Simulation summary

At the r2SCAN+rVV10 level, the reaction O-H* + Hf(MeCp)2Me2 → O-Hf(MeCp)Me2* + MeCpH (Hf(MeCp)2Me2 = dimethylbis(methylcyclopentadienyl)hafnium) on a-Al2O3 (7.2 OH/nm²) (surface cell area 2.22 nm²) (remark: not checked against measurements; one patch of a glass that a learned potential made; the slab has a lower form) shows a ΔE_rxn (separated reactants → adsorbed products) of -0.94 eV, a ΔE_r for non-interacting reactants going to non-interacting products of -0.30 eV and a by-product desorption energy of 0.63 eV.
At the rev-vdW-DF2//r2SCAN+rVV10 level, tris(acetylacetonato)ruthenium adsorbed on a full inhibitor layer of acetic acid (bound by AcOH + OH* → C2H3O2* + H2O; 0.7 per nm²) on methylated amorphous SiO2 as a model for SiOCH, with 2.8 Si–CH3 nm⁻² and 1.4 OH nm⁻² (surface cell area 1.45 nm²) (remark: not checked against measurements; crowded by its periodic images; one patch of a glass that a learned potential made; the slab may have a lower form) shows an adsorption energy of the intact molecule, negative when bound of -0.97 eV.
According to ωB97M-V//ωB97X-D3(BJ), gaseous [Cu(iPr-amd)]2 (name: (N,N'-diisopropylacetamidinato)copper dimer) has a Cu 3d contribution to the orbital from which the electron is removed in vertical ionisation of 70 %, a Cu 4s contribution to the orbital from which the electron is removed in vertical ionisation of 15 %, a N 2p contribution to the orbital from which the electron is removed in vertical ionisation of 10 % and a r_rms (ionized orbital, vertical ionization) of 1.8 Å.
At the r2SCAN with semicore states level, an O atom (bonded to 1 In, 1 Ga and 1 Zn at 1.86 to 2.05 Å) in amorphous In-Ga-Zn oxide (In:Ga:Zn = 2:1:1) (defect-free, quenched sample 3) (remark: such values missed their lab check; a learned potential made the glass) shows a ¹⁷O quadrupolar coupling constant C_Q of 5.84 MHz.
According to ωB97M-V//ωB97X-D3(BJ), RuH(PF3)3 → RuH(PF3)2 + PF3 (gas phase) (remark: not checked against measurements) has a BDE at 0 K of 1.61 eV.
At the HISS level, an O vacancy near the interface of orthorhombic Hf0.5Zr0.5O2(100) on amorphous SiO2 (0.7 Å into the orthorhombic Hf0.5Zr0.5O2 from interface 1, total charge +1, reaction: H in the O vacancy → the vacancy + H on a nearby anion) (remark: one path at one site in one model; not checked against measurements) shows an energy barrier from the initial state to the transition state of 3.15 eV, a backward barrier of 0.47 eV and an E_FS − E_IS of 2.68 eV.
At the rev-vdW-DF2 level, the reaction CCHC(CC)CHCHCC* → CCHCCHCHCC* + C2* on Ru(0001) precovered with 7.9 O per nm² (1.02 nm² cell) (remark: the layer rearranges into a higher form than its reference, and a lower one may exist) shows a transition-state C–C bond length for the bond being broken of 2.10 Å, an abs(ν_imag) at the TS, rigid slab of 196 1/cm, a net Bader charge of the adsorbate at the transition state of -1.41 e and a zero-point energy correction to the forward activation energy of -0.07 eV.
At the DFT-r2SCAN level, an In atom (bonded to 5 O and 1 H; to 6 O without the defect; 1.88 Å from the defect) at interstitial H (charge -1; as H on metal; nearest metals Ga at 1.7 Å, In at 1.9 Å, Zn at 2.7 Å, In at 3.1 Å and Zn at 3.2 Å) in a-InGaZnO (In:Ga:Zn = 1:1:2) (remark: such values missed their lab check, which had only other elements; a learned potential made the glass; usually not the lowest form at this charge) shows a ¹¹⁵In nuclear quadrupole coupling constant (C_Q) of -215 MHz and a quadrupolar asymmetry of 0.48.
According to binary-encounter-Bethe (BEB) theory on Hartree-Fock orbitals with an ωB97M-V threshold, gaseous GaMe(tBu) (name: (tert-butyl)(methyl)gallium) (remark: not checked against measurements) has a total ionization cross section at an incident electron energy of 8 eV of 0.268 Å², a total ionization cross section at an incident electron energy of 10 eV of 0.745 Å², a total ionization cross section at an incident electron energy of 12 eV of 1.36 Å², a total ionization cross section at an incident electron energy of 15 eV of 2.77 Å², a total ionization cross section at an incident electron energy of 20 eV of 6.56 Å² and a total ionization cross section at an incident electron energy of 30 eV of 11.9 Å².
At the ωB97M-V/C-PCM//B3LYP-D4 level, B-O bond cleavage in B(OH)2-OSi(OH)3 (a borosilicate glass cluster model) by F⁻ in aqueous solution (associative pathway, 3 additional explicit waters, etchant concentration 1 mol/L) (remark: this method missed its lab check) shows a ΔG(separated reactants → reactant complex) at 25 °C of -0.3 kJ mol⁻¹, a Gibbs free energy of the first transition state (B-F bond formation) relative to the separated reactants at 25 °C of 23.1 kJ mol⁻¹, a free energy ΔG of the reaction intermediate referenced to infinitely separated reactants (adduct, 25 °C) of -10.0 kJ mol⁻¹, a free energy of the second transition state (B–O bond breaking) relative to the isolated reactants at 25 °C of 55.1 kJ mol⁻¹ and a ΔG_PC relative to isolated reactants (T = 25 °C) of -1.2 kJ mol⁻¹.
According to HSE06 on r2SCAN geometries, an O vacancy holding one H (charge 0; as H on metal; the missing O was bonded to 1 In and 3 Zn; nearest metals Zn at 1.9 Å, Zn at 2.0 Å, In at 2.2 Å, Zn at 2.2 Å and Zn at 3.1 Å) in a-InGaZnO (In:Ga:Zn = 5:1:6) (remark: not checked against measurements; a learned potential made the glass; it may ionize in a larger cell; this form is never the stable one in HSE06) has a standard deviation σ of the entire In, Ga and H hyperfine pattern in ESR of 40.7 mT, a square root of the second central moment of the full EPR spectrum due to In, Ga and H hyperfine interactions without the nucleus contributing most of 31.0 mT and a PR_spin (fraction of cell, ≈160 atoms) of 0.086.
According to DFT-r2SCAN, F_O in amorphous In-Zn oxide (In:Zn = 2:1) (O site, d(O–Zn) = 1.89, 1.98 Å and d(O–In) = 2.15, 2.18 Å in the pristine structure) (remark: a learned potential made the glass; not checked against measurements; one site in one model) has an energy of reaction of ½F2 with the oxygen vacancy of charge +2 to give a filled site of charge +1 (Fermi level at the bottom of the conduction band, negative if energetically favourable) of -3.13 eV.
At the RPBE//r2SCAN+rVV10 level, the etch step (*Si)2(*SiH)SiH + F2(g) → (*Si)2SiHF + *SiHF (F2 breaking the Si-Si dimer bond; doped with P; P in place of a subsurface Si, two bonds from the site) on H-terminated Si(100)-(2×1), one H per dimer atom (1.18 nm² supercell) (remark: not checked against measurements) shows an energy of reaction, separated reactants to product of -6.75 eV.
According to PBEsol ΔSCF on r2SCAN+rVV10 geometries, a C atom (bonded to H and 2 C, and to Ru of the surface; one of 2 alike) of intact adsorbed (benzene)(1,3-cyclohexadiene)ruthenium on clean RuAl(110) slab (adsorbed at an areal density of 1.00/nm²) (remark: its lab check passed, but had no case like this; partly dissociated, with a bond stretched by over 18%; at best metastable, as a reacted form is lower) has a C 1s core-level binding energy (CLBE, Fermi-level reference, aligned to one measured peak) of 284.33 eV.
According to PBEsol ΔSCF on r2SCAN geometries, a magnesium atom occupying a tin lattice site in rutile SnO2 (P42/mnm) (charge -2, atom: Sn with 6 O at 2.01 to 2.11 Å, 3.1 Å from the defect) (remark: such values missed their lab check, which had only other elements) has a Sn 3d binding energy shift with respect to the pristine bulk of -0.91 eV.
At the DFT-r2SCAN level, cubic C (Fd-3m) (under [221] uniaxial tensile stress) shows a transverse strain ε_[1-10] under an applied tensile strain of 1% of 0.0 %, a transverse strain ε_[1-10] under an applied tensile strain of 2.5% of -0.1 %, a transverse strain ε_[1-10] under an applied tensile strain of 5% of -0.1 %, a transverse strain ε_[1-10] under an applied tensile strain of 7.5% of -0.2 %, a transverse strain ε_[1-10] under an applied tensile strain of 10% of -0.3 % and a transverse strain ε_[1-10] under an applied tensile strain of 12.5% of -0.3 %.
According to r2SCAN ΔSCF on r2SCAN+rVV10 geometries, a surface Hf atom (bonded to 6 O, and to C of the adsorbate; 1.5 Å below the adsorbate-free surface's top heavy atom) beside intact adsorbed 1,3-dimethylimidazol-2-ylidene on hydroxylated monoclinic HfO2(-111), with 2.3 terminal OH and 2.3 bridging OH per nm² (coverage 0.76 per nm²) (remark: its lab check passed, but had no case like this; its calibration, in a metal, may not carry over; less sure for a transition metal in a compound) has a BE(Hf 4f7/2) relative to E_vac of the surface prior to adsorption (single-line experimental calibration) of 21.43 eV.
According to rev-vdW-DF2, CHNH2(a) → NH2(a) + CH(a), IrAl(110), Al/Ir termination has a C-N bond length in the transition state (breaking bond) of 2.38 Å, an abs(ν_imag) at the TS, rigid slab of 169 1/cm, a net Bader charge of the adsorbate at the transition state of -0.98 e and a zero-point energy correction to the forward activation energy of -0.14 eV.
According to r2SCAN on r2SCAN+rVV10 geometries, a surface N atom (bonded to 2 H, and to O of the adsorbate; donating an H bond to N; 0.5 Å above the adsorbate-free surface's top heavy atom) beside reacted atomic O (turned into H2NO (with NH2 from the slab, on Si)) on NH2/NH-terminated β-Si3N4(10-10) with 4.5 NH2 nm⁻² and 4.5 NH nm⁻² (adsorbed at an areal density of 0.76/nm²) (remark: other products may be lower; less sure, as electrons probably drifted into a level that the hole pulls down) has an atoms-in-molecules (AIM) charge on N with the core vacancy present and its charge counted of -0.79 e.
According to rev-vdW-DF2//r2SCAN+rVV10, the etch step (*Ge)(*GeH)(*Si)SiH + H2O(g) → (*Ge)(*Si)SiH(OH) + *GeH2 (H2O breaking the Si-Ge dimer bond) on Si0.5Ge0.5(100)-(2×1), with one H on each dimer atom (at a site where one Si atom starts bonded to H at 1.49, Si at 2.36, Ge at 2.40, Ge at 2.45 Å, 1.22 nm² cell) (remark: r2SCAN+rVV10 missed its lab check on barriers; one random arrangement of the alloy) has an intrinsic activation energy (relative to the adsorbed reactant) of 1.02 eV, an E_TS − E_separated reactants of 0.88 eV, a barrier height for the reverse reaction of 1.51 eV and an E_a,overall (largest rise from any state to a later one) of 1.02 eV.
According to r2SCAN with HSE06 band edges, S on O's site in anatase TiO2 (I41/amd) (remark: a further charge may be stable) has a max. stable charge state q of 6 e and a lowest stable charge state q of 0.00 e.
At the PBEsol on r2SCAN geometries level, Nb_Cu at the unstable stacking fault along the 1/2[1-10] slip path on (110) in cubic Cu (Fm-3m) (remark: not checked against measurements; the reference site may not be converged) shows a ΔE_seg (site adjacent to the fault plane, nearest position, negative = segregation favored) of -0.049 eV and a ΔE_seg (most favorable site near the fault, negative = segregation favored) of -0.159 eV.
At the DFT-r2SCAN level, an O atom (bonded to 1 In, 1 Ga and 2 Zn at 1.86 to 2.20 Å) in glassy InGaZnO4 (undefected host, quenched structure no. 6) (remark: such values missed their lab check; a learned potential made the glass) shows a ¹⁷O quadrupolar coupling constant C_Q of -2.88 MHz and a quadrupolar asymmetry of 0.80.
According to r2SCAN+rVV10, a freestanding (101)-oriented Hf0.5Zr0.5O2 thin film 8 cation layers thick, cut from the ferroelectric orthorhombic Pca2_1 phase (+1.5% in-plane biaxial strain, no adsorbates, polar axis along [001], Hf and Zr on alternating planes) (remark: this method missed its lab check; it may have no barrier to the lower form; only metastable) has a relaxation of the metal-layer spacing d_7,8 compared with the bulk crystal (first layer on the positive side of the polarization) of -14.6 %.